DFT results

Y3InGa2N6 (#8) by r2SCAN -> formation energy -0.93 eV atom⁻¹
cesium lead iodide (CsPbI3) (#140) by HSE06 -> calculated widest band gap in the vicinity of the Fermi level 2.158 eV, calculated E_LUMO − E_HOMO 2.158 eV
perovskite BaZrS3 (Pnma), (001) surface, 6.9 Å film by PBE -> ionization energy 5.88 eV
InGa3AsPSb2 (#8) by PBEsol -> shortest interatomic distance 2.394 Å
ordered Al0.25Ga0.75As(010) surface (#8), 6.0 Å slab by PBEsol -> EA 4.45 eV
wurtzite silver bromide(11-20) surface, 4.4 Å slab by PBEsol -> ionization energy 5.87 eV [measured: AgBr (Fm-3m): ionisation energy = 6 eV (photoemission threshold)]
LuTlAsCl (#160), atomically thin sheet, number of layers: 1 by PBEsol+D3(BJ) (remark: doubtful) -> EA 3.34 eV
HfZrMo2C4(010) surface (#12), 4.7 Å slab by PBEsol -> WF 3.91 eV
GdCo3B2 (P6/mmm), C substituting for B, 25% C by PBE+U (remark: doubtful) -> total magnetization of the cell 13.84 Bohr magnetons
gallium antimonide (GaSb) (#123), (110) facet, 11.6 Å slab by PBE -> surface energy γ 0.30 J m-2
TiTaNbC3 (#156), Mo substitutional on Nb (Mo_Nb), 1 in every 4 substituted by PBE -> near-Fermi-level density of states (DOS, window half-width ≈ 0.4 eV) 0.345 states/eV per atom
NiTi2, film with its surfaces parallel to the (111) planes, ~10 Å thick, outermost Ti replaced by Ta by WC -> near-Fermi-level density of states (DOS, window half-width ≈ 0.2 eV) 1.898 states/eV per atom, spin polarisation near the Fermi level 5.42 %, largest local spin magnetic moment μ_spin 0.141 Bohr magnetons